crystal & method & remark & result \\
\hline
PtSeTe/MoTeS vdW heterojunction & r2SCAN+rVV10 with HSE06 band edges & unreliable, as it has next to no gap; this method failed a lab check: barrier for holes & valence band offset of the bottom layer with respect to the top layer -1.204 eV \\
Pt3In contact on Ge(111) & r2SCAN with HSE06 band edges & this method failed its lab check & ΦBn 0.71 eV; ΦBp -0.05 eV \\
TaOsSe4 bilayer & r2SCAN+rVV10 & this method failed a lab check: work of separation & work of separation 0.354 J m-2 \\
MgAu(110) (Pm-3m) deposited on AlInP2(112) (P-4m2) [zincblende (110)] & r2SCAN+rVV10 & this method failed a lab check: work of separation & work of separation 1.35 J m-2 \\
Fd-3m PrPt2(100) on Cmcm InVO4(011) & r2SCAN+rVV10 & - & minimum distance across the interface d_min 2.28 Å; interface dipole potential step ΔV -1.93 eV \\
C2/m As2Te3(201) on P4/nmm NaMgAs(001) & r2SCAN+rVV10 & - & work of separation 0.30 J m-2; minimum distance across the interface d_min 2.99 Å; interface dipole potential step ΔV 1.35 eV \\
InSe(0001) (P-6m2)/SrBr2(100) (P4/n) heterointerface & r2SCAN+rVV10 with HSE06 band edges & - & valence band offset of the film with respect to the substrate 1.23 eV; conduction band offset of the film with respect to the substrate -3.18 eV \\
ScGe contact on Si(001) & r2SCAN with HSE06 band edges & - & ΦBn 0.04 eV; ΦBp 1.08 eV \\